Simulation summary

At the PBEsol on r2SCAN geometries level, an interstitial Pd atom (Pd_i) in hexagonal zirconium boride (P6/mmm) (remark: not checked against measurements; may not be converged with the cell's size; it pushes an atom of B off its site) shows a dissolution energy of Pd, referenced to bulk Pd of 7.70 eV.
According to r²SCAN, vanadium incorporated on the Al sublattice in tetragonal titanium trialuminide (I4/mmm) (most favorable crystallographically distinct site) (remark: not checked against measurements) has a solution energy of V relative to bulk V and bulk Al of 0.75 eV.